* (010)-oriented orthorhombic CaF2 surface, 7.3 Å slab: DFT (PBE) nearest-neighbor distance averaged over all atoms 2.264 Å, vertical distance between the film's topmost and bottommost nuclei 6.226 Å, shortest interatomic distance 2.255 Å
* Nb2RuPt intermetallic (space group P4/mmm, tetragonal), (110) surface plane, 8.1 Å slab: DFT (r2SCAN) nearest-neighbor distance averaged over all atoms 2.666 Å, vertical distance between the film's topmost and bottommost nuclei 6.097 Å, shortest interatomic distance 2.590 Å